PET-MAD (a learned potential, unrelaxed) gives the As_Si defect at film site 1 of Si/a-Ti₀.₅₀Si₀.₅₀ interface sample 14 (coordination environment: 3 Ti, 3 Si) a bulk-to-site segregation energy of 0.00563 eV.

PET-MAD (a learned potential, unrelaxed) predicts that substitutional Al on Ge site 5 (2 Ti, 2 Ge and 2 Si neighbors) in the amorphous Ti₀.₅₀(Si,Ge)0.50 contact film on Si₀.₅Ge₀.₅ (sample 11) has a bulk-to-site segregation energy of -0.269 eV.

PET-MAD (a learned potential, unrelaxed) predicts that P substituting for Si in atomic layer 1 of the interface between amorphous Ti₀.₅₀Si₀.₅₀ and Si (site 3, coordinated by 4 Ti and 2 Si, sample 14) has a bulk-to-site segregation energy of -0.36 eV.

HSE06 + spin-orbit coupling gives the Se-doped a-Ti₀.₃₃(Si,Ge)0.67/Si₀.₅Ge₀.₅ contact (sample 4, dopant on Ge site 3 in plane 5, with 1 Ge and 3 Si neighbors) a bulk-to-site segregation energy of -0.343 eV and an electron barrier height shift of -0.553 eV.

PET-MAD (a learned potential, unrelaxed) gives In in a void of the film (site 3, with 4 Ti, 3 Ge and 3 Si as neighbours) at a contact of amorphous Ti0.50(Si,Ge)0.50 on Si0.5Ge0.5, sample 17 a bulk-to-site segregation energy of 1.01 eV.

r2SCAN (VASP, relaxed, spin orbit: False) predicts that a-Ti₀.₃₃Si₀.₆₇/Si (contact sample 4, dopant: In_Si, plane 2, site 2, NN: 4 Si) has a bulk-to-site segregation energy of -0.688 eV, an electron barrier height shift of 0.285 eV and a dopant-induced volume change of 5.19 Å3.

PET-MAD (a learned potential, unrelaxed) gives the phosphorus dopant occupying silicon site 16 (surrounded by 3 Ti, 1 Ge and 4 Si) in the film of an a-Ti₀.₅₀(Si,Ge)0.50-on-Si₀.₅Ge₀.₅ contact (wide sample 10) a bulk-to-site segregation energy of -0.446 eV.

r2SCAN (VASP, relaxed) predicts that B for Ge in plane 2 (site 3, with 1 Ge and 3 Si as neighbours) at a contact of amorphous Ti0.33(Si,Ge)0.67 on Si0.5Ge0.5, sample 1 has a bulk-to-site segregation energy of -0.0447 eV, an electron barrier height shift of 0.508 eV and a dopant-induced volume change of -13.0 Å3.

PET-MAD (a learned potential, unrelaxed) gives the Sn_Si defect at film site 11 of Si/a-Ti₀.₆₂Si₀.₃₈ interface sample 1 (coordination environment: 9 Ti, 1 Si) a bulk-to-site segregation energy of 0.0672 eV.

PET-MAD (a learned potential, unrelaxed) gives Ga for Ge in plane 4 (site 1, with 4 Ge as neighbours) at a contact of amorphous Ti0.50Ge0.50 on Ge, sample 2 a bulk-to-site segregation energy of 0.136 eV.

r2SCAN (VASP, relaxed) predicts that substitutional Ga at the Ge site with 8 Ti and 1 Si neighbours (site 10) in the amorphous layer of the a-Ti₀.₆₂(Si,Ge)0.38/Si₀.₅Ge₀.₅ contact (sample 1) has a bulk-to-site segregation energy of 0.0593 eV, an electron barrier height shift of -0.0108 eV and a dopant-induced volume change of 0.371 Å3.

r2SCAN (VASP, relaxed, spin orbit: False) predicts that the Sb-doped a-Ti₀.₅₀(Si,Ge)0.50/Si₀.₅Ge₀.₅ contact (sample 2, dopant on Ge site 3 in plane 4, with 1 Ge and 3 Si neighbors) has a bulk-to-site segregation energy of -0.308 eV, an electron barrier height shift of -0.481 eV and a dopant-induced volume change of 8.63 Å3.

r2SCAN (our DFT code, on VASP's structure) predicts that B substituting for Si in atomic layer 1 of the interface between amorphous Ti₀.₅₀Si₀.₅₀ and Si (site 3, coordinated by 2 Ti and 3 Si, sample 15) has a bulk-to-site segregation energy of -0.419 eV and an electron barrier height shift of -0.0622 eV.

r2SCAN (VASP, relaxed) gives Se substituting for Si in atomic layer 1 of the interface between amorphous Ti₀.₅₀Si₀.₅₀ and Si (site 3, coordinated by 6 Ti and 2 Si, sample 11) a bulk-to-site segregation energy of -2.17 eV, an electron barrier height shift of -0.029 eV and a dopant-induced volume change of 3.11 Å3.

HSE06 + spin-orbit coupling predicts that substitutional As on Si site 8 (3 Ti, 1 Ge and 1 Si neighbors) in the amorphous Ti₀.₅₀(Si,Ge)0.50 contact layer on Si₀.₅Ge₀.₅ (sample 7) has a bulk-to-site segregation energy of -1.42 eV and an electron barrier height shift of -0.107 eV.

r2SCAN (VASP, relaxed) gives the S-doped a-Ti₀.₅₀(Si,Ge)0.50/Si₀.₅Ge₀.₅ contact (sample 7, dopant on Ge site 2 in plane 1, with 2 Ge and 2 Si neighbors) a bulk-to-site segregation energy of -0.834 eV, an electron barrier height shift of -0.423 eV and a dopant-induced volume change of 2.77 Å3.